Calculated properties

With HSE06, we obtain for TiHf2O6 (Pbcn) a calculated smallest valence-to-conduction band separation at the same k-point of 5.15 eV and a calculated band gap including spin-orbit coupling of 5.12 eV.
With HSE06, we obtain for Ge3TeSe2 (Cm) a calculated smallest valence-to-conduction band separation at the same k-point of 0.74 eV.